Simulation summary

Crystal  Space group  Case  Theory  Remark  E_form [eV]
Sn4Ge3Si5  Cm  neutral Si vacancy (site 1 of 5), 36-atom cell, from the pure elements  PBEsol  -  1.3
WMoTe₄  #164  neutral Te vacancy (site 3 of 4), pure-element reservoirs, 36-atom supercell  vdW-DF-cx  doubtful: it includes the strain energy of another functional's geometry  2.9
InGa₂Al₂N₅  #8  neutral N vacancy (next to 3 Ga and 1 In), pure-element reservoirs, 30-atom supercell  WC  doubtful: it includes the strain energy of another functional's geometry  3.0
GeSi₂  #156  neutral Si antisite on the Ge site (site 2 of 4), 48-atom supercell, Ge-rich conditions  LDA  -  -0.1
Li₂MnCl₄  #69  neutral Li antisite on the Mn site, pure-element reservoirs, 28-atom supercell  PBE  -  -0.7
HfZr2TiO8  Pm  neutral Zr vacancy (site 2 of 2), 24-atom cell, from the pure elements  PBEsol  -  16.7
SnGe₃Si₂N₈  #6  neutral Sn antisite on the Ge site (site 3 of 3), pure-element reservoirs, 28-atom supercell  r2SCAN  doubtful: it includes the strain energy of another functional's geometry  1.5
In4Ga2P3As3  P1  neutral Ga-on-As antisite (next to 3 Ga and 1 In), 24-atom cell, from the pure elements  LDA  doubtful: it includes the strain energy of another functional's geometry  1.6